Task: estimate the r²SCAN-D4/SMD//B3LYP-D4 with no outer waters result for the aqueous conversion of [Co(OH)(H2O)5]⁺ (octahedral, quartet) to [Co(OH)(H2O)3]⁺ (tetrahedral, quartet) (water in the balanced reaction taken as liquid) (remark: not checked against measurements).
Answer: change in standard Gibbs free energy at 25 °C 18.8 kJ mol⁻¹

Task: estimate the scalar-relativistic Hartree-Fock result for a neutral Sc atom interacting with a neutral I atom in vacuum (most stable electronic state found, E = 0 for the dissociated atoms) (remark: not checked against measurements).
Answer: interatomic potential energy U(r) at r = 0.6 Å 1068.8 eV, interatomic potential energy U(r) at r = 0.7 Å 638.0 eV, interatomic potential energy U(r) at r = 0.8 Å 409.2 eV, interatomic potential energy U(r) at r = 0.9 Å 276.2 eV, interatomic potential energy U(r) at r = 1 Å 191.4 eV and interatomic potential energy U(r) at r = 1.1 Å 131.3 eV

Q: What does DFT-HSE06 give for C11b Ge2Mo (r²SCAN geometry)?
A: The ρλ along the a axis at constant λ is 85.6 ×10⁻¹⁶ Ω m², the (ρ₀λ)_c, constant mean free path is 79.9 ×10⁻¹⁶ Ω m² and the ρλ product (constant mean free path, from the direction-averaged conductivity) is 83.6 ×10⁻¹⁶ Ω m².

Q: What does transition-state theory on optB88-vdW//r²SCAN+rVV10 give for the reaction O-H* + MoOF4 → O-MoOF3* + HF at a full inhibitor layer of bis(dimethylamino)dimethylsilane (bound by SiMe2(NMe2)2 + H* → SiC4H12N* + C2H7N; 2.1 per nm²), less one molecule per cell, on amorphous SiO2 with 4.1 OH per nm² (1.45 nm² cell, gas at 10 Pa) (remark: not checked against measurements; one patch of a glass that a learned potential made; the reference layer relaxed to a lower form; the slab has a lower form; with estimated vibrations)?
A: The lg(r_net / s⁻¹) per site, competing pathways excluded, T = 250 °C is -0.3, the lg(r_net / s⁻¹) per site, competing pathways excluded, T = 400 °C is -0.4 and the lg(r_net / s⁻¹) per site, competing pathways excluded, T = 550 °C is -0.4.